Compound & Space group & Method & Remark & Result \\
\hline
trinickel phosphide & Pnma, #62 & r2SCAN meta-GGA & - & elastic constant (C44) 76.8 GPa; elastic constant (C55) 69.7 GPa; elastic constant (C66) 87.7 GPa \\
Ba$_2$Bi$_2$O$_2$Te$_3$ & C2/m, #12 & r2SCAN+rVV10 & - & elastic constant (C44) 20.6 GPa; elastic constant (C55) 23.7 GPa; elastic constant (C66) 21.7 GPa; elastic constant (C15) 5.0 GPa; elastic constant (C25) 4.6 GPa; elastic constant (C35) 4.8 GPa \\
In5Sn2Bi5 & C2/m & r2SCAN+rVV10 & - & elastic constant (C44) 6.3 GPa; elastic constant (C55) 16.7 GPa; elastic constant (C66) 2.3 GPa; elastic constant (C15) 1.2 GPa; elastic constant (C25) -8.4 GPa; elastic constant (C35) 10.8 GPa \\
Fe$_4$RhIr$_3$ & Pmmm, #47 & r2SCAN meta-GGA & - & elastic constant (C11) 299 GPa; elastic constant (C12) 221 GPa; elastic constant (C13) 221 GPa; elastic constant (C22) 420 GPa; elastic constant (C23) 98.6 GPa; elastic constant (C33) 418 GPa \\
K$_2$Na$_3$P$_3$O$_{10}$ & C2/c, #15 & r2SCAN meta-GGA & - & elastic constant (C46) -1.6 GPa \\
ordered Hf$_{0.5}$Ti$_{0.5}$As & P$\bar{6}$m2, #187 & r2SCAN meta-GGA & - & elastic constant (C11) 197 GPa; elastic constant (C12) 85.0 GPa; elastic constant (C13) 96.9 GPa; elastic constant (C33) 219 GPa; elastic constant (C44) 121 GPa \\
HoPt$_4$In & F$\bar{4}$3m, #216 & r2SCAN meta-GGA & - & elastic constant (C11) 236 GPa; elastic constant (C12) 155 GPa; elastic constant (C44) 78.9 GPa \\
LaSb3O9 & Cmcm & r2SCAN meta-GGA & - & elastic constant (C44) 86.4 GPa; elastic constant (C55) 18.9 GPa; elastic constant (C66) 47.8 GPa \\
Zr$_3$Au$_2$Ga$_4$ & C2/m, #12 & r2SCAN meta-GGA & - & elastic constant (C44) 71.9 GPa; elastic constant (C55) 37.3 GPa; elastic constant (C66) 75.8 GPa; elastic constant (C15) -20.0 GPa; elastic constant (C25) 10.9 GPa; elastic constant (C35) -40.7 GPa \\
PbTe$_2$ & Pnnm, #58 & r2SCAN+rVV10 & elastically unstable & elastic constant (C44) -2.6 GPa; elastic constant (C55) 2.0 GPa; elastic constant (C66) 9.2 GPa \\
LaAuAs & P3m1 & r2SCAN meta-GGA & - & elastic constant (C11) 172 GPa; elastic constant (C12) 68.7 GPa; elastic constant (C13) 53.7 GPa; elastic constant (C33) 109 GPa; elastic constant (C44) 50.0 GPa; elastic constant (C14) -15.8 GPa \\
Ba$_2$Ag(BO$_3$)$_2$ & C2/m, #12 & r2SCAN meta-GGA & - & elastic constant (C46) -3.1 GPa \\